Computed values

Ag2CdGeTe3Se (Cm), In on Cd's site, in the growth that favours it most by r2SCAN+rVV10 with HSE06 band edges => defect formation energy at mid-gap 0.41 eV
rhombohedral LaAlO₃ (R3̄c, #167), nearest-neighbor V_{O}–Hf_{Al} pair by DFT-r2SCAN => lowest energy found at a separation of 4.14 Å relative to the nearest-neighbor pair (charge state +3) -0.90 eV, lowest energy found at a separation of 4.34 Å relative to the nearest-neighbor pair (charge state +3) -0.92 eV, lowest energy found at a separation of 4.35 Å relative to the nearest-neighbor pair (charge state +3) -0.90 eV
Ca2Ge (Pnma), (001) surface, ending in Ca over Ge, from the bulk band edges by DFT-HSE06 => VBM depth below vacuum 2.65 eV
ordered W₀.₅Mo₀.₅S₂ (Amm2, #38), F_{S}, Wyckoff position 4d (0, 0.12, 0.33) by r2SCAN+rVV10 with HSE06 band edges => (+/0) level relative to the valence band maximum 0.74 eV, (+/0) level's depth below the conduction band minimum 0.79 eV, (0/-) level relative to the valence band maximum 1.41 eV, (0/-) level's depth below the conduction band minimum 0.12 eV